[rVV10] ZrTiTe4 (P2/m), Y substituting for Zr, 1 in 4: electronic density of states near the Fermi level (within about 0.4 eV) = 0.411 states/eV per atom
[PET-OMAD-S (machine-learned potential)] Sr2SnSb2 (P4/mbm): lowest optical phonon frequency at Γ (imaginary shown as negative) = 44.93 1/cm
[SG4] Sr-Rh-Bi compound SrRhBi (P21/m): electronic density of states near the Fermi level (within about 0.2 eV) = 0.525 states/eV per atom
[r²SCAN] Ba2AgZn3In4 (P-4m2), neutral In-on-Zn antisite (5-fold site), 30-atom cell, from the pure elements: formation enthalpy = -0.35 eV
[PET-OMAD-S (machine-learned potential)] HfTaS2Se2 (P2/m) (remark: doubtful: it includes the strain energy of another functional's geometry): formation energy = -1.20 eV atom⁻¹
[GGA-PBEsol] Rb2CuAuCl2Br4 (I4/mmm), (100) facet, 7.4 Å thick film: surface energy = 0.13 J m-2
[r²SCAN] La-Au-Cu compound LaAuCu2 (R3m): a-axis lattice constant = 4.314 Å, c-axis lattice parameter = 15.07 Å, density = 9.492 g/cc, ⟨d_NN⟩ = 2.687 Å, shortest interatomic distance d_min = 2.502 Å
[r²SCAN] UHg2 (P6/mmm), (11-20) surface, 5.1 Å film (remark: doubtful: it includes the strain energy of another functional's geometry): surface energy = 0.86 J m-2